SCAN run on 3C-SiC [F-43m] (remark: doubtful: it includes the strain energy of another functional's geometry) finished: energy relative to the R3m structure = 0.77 meV/atom